RuPtCoNi$_2$Al$_3$ (R3m, no. 160), 1:1 superlattice by DFT-HSE06 → net spin moment 0.5 μB/atom
Ta$_4$V$_2$FeRu (P4/mmm, no. 123), 2:2 superlattice by DFT-PBEsol → net spin moment 0.0 μB/atom
MnS$_2$ (P$\bar{3}$m1, no. 164) by HSEsol → net spin moment 1.0 μB/atom
MnSnNi$_6$ (P4/mmm, no. 123), 2:2 superlattice by r²SCAN+rVV10 → net spin moment 0.7 μB/atom
Fe$_6$AlCd (P$\bar{4}$m2, no. 115), 2:2 superlattice by DFT-PBEsol → net spin moment 1.6 μB/atom
FeCo2Ir2ZnGa2 (P4/mmm), 2 + 2 superlattice by DFT (LDA) → net spin moment 0.6 μB/atom
MnCoNi$_2$ (P4/mmm, no. 123) by DFT-PBEsol → net spin moment 1.1 μB/atom
Pt2Co3Cu3 (R-3m), 1 + 1 superlattice by r²SCAN-L → net spin moment 0.8 μB/atom
SmSc2Pd3 (P4/mmm) by PBEsol+SOC → net spin moment 1.0 μB/atom
MnWO4 (P2/c) by HISS (remark: not the ground state) → net spin moment 0.8 μB/atom
TaNbRu$_2$Co$_2$Al$_2$ (P$\bar{4}$m2, no. 115), 2:2 superlattice by optB88-vdW → net spin moment 0.2 μB/atom
La2AlFeO6 (R-3m), 2 + 2 superlattice by DFT-r2SCAN → net spin moment 0.4 μB/atom
L21 MnCo$_2$Al by DFT-PBEsol → net spin moment 1.0 μB/atom; vs observed: saturation moment per atom 1 μB
Sc$_2$MnFeCoAl (P2/m, no. 10), 2:2 superlattice by DFT-PBEsol → net spin moment 0.4 μB/atom